Calculated properties

Compound; Space group; Theory; Result
Sc5VRu6; Cmmm; r²SCAN; "ε″ (interband, 0.5 eV) 42; ε″ (interband, 0.75 eV) 20; ε″ (interband, 1 eV) 8.9; ε″ (interband, 1.25 eV) 7.2; ε″ (interband, 1.5 eV) 18; ε″ (interband, 2 eV) 23"
hexagonal C2Hf4PSb; P-6m2, No. 187; r²SCAN; "ε″ (interband, 3 eV) 11; ε″ (interband, 5 eV) 10"
monoclinic PdRh3Se8; C2/m, No. 12; r2SCAN+rVV10; "ε″ (interband, 3 eV) 14; ε″ (interband, 5 eV) 5.5"
monoclinic As2Se3TeY6; C2/m, No. 12; r2SCAN+rVV10; "ε″ (interband, 0.5 eV) 82; ε″ (interband, 0.75 eV) 22; ε″ (interband, 1 eV) 8.5; ε″ (interband, 1.25 eV) 4.7; ε″ (interband, 1.5 eV) 2.9; ε″ (interband, 2 eV) 1.7"
Zr3Rh2In3; P-62m; r²SCAN; "ε″ (interband, 0.5 eV) 53; ε″ (interband, 0.75 eV) 38; ε″ (interband, 1 eV) 40; ε″ (interband, 1.25 eV) 35; ε″ (interband, 1.5 eV) 31; ε″ (interband, 2 eV) 24"
Ni6GeB2; Immm; r²SCAN; "ε″ (interband, 3 eV) 9.3; ε″ (interband, 5 eV) 8.1"
hexagonal Ba4Ga5SnSr; P-6m2, No. 187; r²SCAN; "ε″ (interband, 0.5 eV) 9.8; ε″ (interband, 0.75 eV) 12; ε″ (interband, 1 eV) 20; ε″ (interband, 1.25 eV) 27; ε″ (interband, 1.5 eV) 28; ε″ (interband, 2 eV) 22"
rhombohedral Au4CaMgSn2; R-3m, No. 166; r²SCAN; "ε″ (interband, 0.5 eV) 107; ε″ (interband, 0.75 eV) 101; ε″ (interband, 1 eV) 44; ε″ (interband, 1.25 eV) 30; ε″ (interband, 1.5 eV) 28; ε″ (interband, 2 eV) 20"